Computed values

At the DFT (r2SCAN) level, rhombohedral Al2BiLaO6 [R32, rhombohedral] (+2% biaxial strain in the (0001) plane) shows a volume of 11.2 Å³/atom.

At the optB88-vdW level, tetragonal O6SnSr2Ti [I4/m, tetragonal] shows a volume of 13.0 Å³/atom.

According to PET-MAD-S 1.6 (machine-learned potential), cubic AsBaNiO6Sr [F-43m, cubic] has a volume of 11.6 Å³/atom.

At the PET-OMat-S+D3(BJ) (machine-learned potential) level, W4SeS7 [Cm] (-2% biaxial strain in the (100) plane) shows a volume of 17.4 Å³/atom.

According to DFT-PBEsol, trigonal As2BaHgSr [P3m1, trigonal] has a volume of 29.8 Å³/atom.

According to DFT-PBE, orthorhombic N5Ti2V2Zr [Immm, orthorhombic] (+1% biaxial strain in the (001) plane) has a volume of 10.0 Å³/atom.

At the MACE-MPA-0 (machine-learned potential) level, orthorhombic BaCaO6Zr2 [Cmmm, orthorhombic] shows a volume of 14.7 Å³/atom.

According to PET-OMat-S (machine-learned potential), PdIr3Ge4 [Pm] has a volume of 16.2 Å³/atom.